DFT results

We ran DFT-LDA on a sheet of ScVAs2Br2 (space group Pm) (1 layer) (remark: doubtful) and found that its electron affinity χ is 4.64 eV.